First-principles data

| Formula | Method | Minimum adsorbate–surface Al–Mo distance [Å] | Minimum adsorbate–surface F–Mo distance [Å] | r(Al–F) within the adsorbate [Å] |
|---|---|---|---|---|
| AlF adsorbed on Mo(111) | rev-vdW-DF2 | 2.64 | 2.24 | 1.80 |